Simulation summary

With PET-OMAD-S (machine-learned potential), we obtain for Ag2CdGeS2Se2 (Fmm2) (remark: without LO-TO splitting) a highest zone-center phonon of 337 cm-1.
Calculations on InZrY (P6₃/mmc) with HSE06 (remark: without LO-TO splitting) yield a highest zone-center phonon of 183 cm-1.
Calculations on Al2CO (P-4m2) with PBEsol (remark: without LO-TO splitting) yield a highest zone-center phonon of 803 cm-1.
Calculations on BiAl₂SbTe₄ (P2/m) (at a pressure of 3 GPa) with LDA (remark: without LO-TO splitting) yield a highest zone-center phonon of 270 cm-1.